DFT results

r2SCAN with HSE06 band edges run on Mg2ZnP2 (space group P3m1, No. 156), P-on-Zn antisite finished: photoluminescence linewidth at room temperature for recombination of a valence-band hole with the defect in charge state -2 = 0.37 eV
r2SCAN with HSE06 band edges run on Ba2ScO3F (space group I4mm, No. 107), Sc-on-Ba antisite, on the 2a site, fractional coordinates 0, 0, 0.28 finished: photoluminescence linewidth at room temperature for recombination of a valence-band hole with the defect in charge state 0 = 0.62 eV
r2SCAN with HSE06 band edges run on CdZn4Se5 (space group I-4m2), Zn vacancy, site 4e at 0 0 0.39 (remark: further charges may be stable) finished: PL FWHM (300 K, electron capture, initial charge -1) = 0.35 eV
r2SCAN+rVV10 with HSE06 band edges run on orthorhombic Sb2Se3 (space group Pnma), C on Sb's site, site 4c at 0.36 0.25 0.96 finished: photoluminescence linewidth at room temperature for recombination of a valence-band hole with the defect in charge state -1 = 0.29 eV